Calculated properties

Crystal  Symmetry  Case  Functional  Remark  Vacuum work function [eV]
MnPtCu2 (100)  I4/mmm, #139  3.7 Å slab  PBEsol  -  4.5
Sc2PdAg (110)  P4/mmm, #123  9.4 Å slab  r²SCAN+D3(BJ)-ATM  -  3.5
Hf4Zr3Ti (010)  Pmn21, #31  12.6 Å slab  PBEsol  -  3.2
Au3In2Sn  -  thin (010)-oriented layer, ~8 Å thick, indexed on the ordered crystal's axes, outermost In replaced by Sb  PBEsol  -  4.4
In2B2As3Sb (010)  Cm, #8  5.6 Å slab  EV93  -  4.4
Sc3BC3 (110)  P4/mmm, #123  7.0 Å slab  LDA  -  4.1
Sc4RhInGa2 (11-20)  R-3m, #166  11.8 Å slab  HSE06  -  3.9
Zr3Nb2N5 (100)  C2/m, #12  9.2 Å slab  PBEsol  -  4.4
Nb6Mn7 (10-11)  R-3m, #166  4.1 Å slab  PBEsol  -  3.8
Ir2In3 (0001)  P-3m1, #164  11.0 Å slab  HSE06  -  4.4
Ir2RhAl8 (001)  Immm, #71  5.7 Å slab  LDA  -  4.6
La2Pd4InAl (10-10)  P-3m1, #164  3.9 Å slab  r2SCAN  doubtful  3.1
CaYRh4Sn2 (11-20)  P-6m2, #187  8.9 Å slab  PBEsol  -  4.0
TiPt2Ga (10-10)  P63/mmc, #194  3.6 Å slab  r2SCAN  -  4.4
PtPd5  C2/m  (010) surface, 4.1 Å film  r2SCAN  -  4.6
Co4Cu  -  thin (110)-oriented layer, around 12 Å thick, {210} surface in the parent cubic setting, substitutional Pt on the outermost Co sites  HSE06  doubtful  4.5